Zn₃CdS₃Te [Cm, no. 8], ε_[100] = -1.5%, uniaxial by HSE06 hybrid DFT -> calculated energy band gap 1.27 eV